Simulation summary

amorphous phase of InGaZnO4 (3 K/ps quench), O atom (bonded to 3 In and 1 Ga; to 2 In and 1 Ga without the defect; 2.59 Å from the defect) at interstitial H (charge -1; as H on metal; nearest metals Zn at 1.8 Å, In at 2.0 Å, Zn at 2.1 Å, Ga at 3.1 Å and Ga at 3.4 Å) / LAK on r²SCAN geometries (remark: such values missed their lab check; a learned potential made the glass; usually not the lowest form at this charge; includes a lasting rearrangement of the glass) / electric quadrupole coupling constant C_Q of the O-17 nucleus: 3.60 MHz